Calculated properties

According to PBEsol, Vac_P⁰ in In₃PSb₂ [Cm, #8] (30-atom cell) has a mean outward shift of the defect site's first shell of neighbours of -0.211 Å and a largest shift of a host atom of 0.539 Å. At the PBE+D3(BJ) level, Vac_Se⁰ (site 6 of 6) in Hf₂SSe₃ [P3m1, #156] (36-atom cell) shows a mean outward shift of the defect site's first shell of neighbours of 0.298 Å and a largest shift of a host atom of 0.321 Å. According to PBE, Vac_Ga⁰ in Au₄Al₅Ga₃ [P4̄3m, #215] (24-atom cell) has a mean outward shift of the defect site's first shell of neighbours of 0.011 Å and a largest shift of a host atom of 0.053 Å. According to PBEsol, Vac_Mo⁰ in WMoC₂ [Pmm2, #25] (32-atom cell) has a mean outward shift of the defect site's first shell of neighbours of 0.101 Å and a largest shift of a host atom of 0.106 Å. According to PBEsol, Vac_N⁰ (site 1 of 8) in GeSi₂N₄ [Pm, #6] (28-atom cell) has a mean outward shift of the defect site's first shell of neighbours of -0.080 Å and a largest shift of a host atom of 0.426 Å. According to PBE+D3(BJ), a neutral S vacancy in W2SSe3 [P3m1] (24-atom cell) has a mean outward shift of the defect site's first shell of neighbours of -0.047 Å and a largest shift of a host atom of 0.054 Å. At the PBEsol level, Vac_P⁰ (site 1 of 2) in Al₅P₂As₃ [Cm, #8] (30-atom cell) shows a mean outward shift of the defect site's first shell of neighbours of -0.230 Å and a largest shift of a host atom of 0.541 Å. According to r2SCAN, Vac_Ti⁰ in Hf₄TiC₅ [R3̄m, #166] (40-atom cell) has a mean outward shift of the defect site's first shell of neighbours of 0.088 Å and a largest shift of a host atom of 0.092 Å. According to r2SCAN, a neutral Ti-on-Ta antisite in TiTaRe2 [Fm-3m] (32-atom cell) has a mean outward shift of the defect site's first shell of neighbours of -0.006 Å and a largest shift of a host atom of 0.017 Å. At the PBEsol level, Vac_Co⁰ (next to 6 Co, 1 Ge and 6 Si) in Co₄GeSi₃ [R3, #146] (32-atom cell) shows a mean outward shift of the defect site's first shell of neighbours of -0.031 Å and a largest shift of a host atom of 0.115 Å. At the PBE level, Vac_Si⁰ (site 2 of 5) in GeSi₅N₈ [Pm, #6] (28-atom cell) shows a mean outward shift of the defect site's first shell of neighbours of 0.101 Å and a largest shift of a host atom of 0.152 Å. According to PBE, Vac_As⁰ (next to 3 As, 2 Ta and 3 W) in TaWAs₄ [Cm, #8] (36-atom cell) has a mean outward shift of the defect site's first shell of neighbours of 0.015 Å and a largest shift of a host atom of 0.170 Å. At the PBE level, Vac_O⁰ (site 3 of 5) in silicon dioxide [C2, #5] (24-atom cell) shows a mean outward shift of the defect site's first shell of neighbours of -0.212 Å and a largest shift of a host atom of 0.387 Å. According to PBE+D3(BJ), Hf_V⁰ in HfVS₄ [C2/m, #12] (36-atom cell) has a mean outward shift of the defect site's first shell of neighbours of 0.116 Å and a largest shift of a host atom of 0.129 Å. According to PBEsol, Bi_Sc⁰ in ScBiO₂Te [Fmm2, #42] (under -2% of biaxial strain in the (110) plane (on the ordered crystal's own axes), 25-atom cell) has a mean outward shift of the defect site's first shell of neighbours of 0.071 Å and a largest shift of a host atom of 0.101 Å. According to PBE, In_Al⁰ (site 2 of 2) in InAl₃Sb₄ [Pmm2, #25] (32-atom cell) has a mean outward shift of the defect site's first shell of neighbours of 0.127 Å and a largest shift of a host atom of 0.128 Å.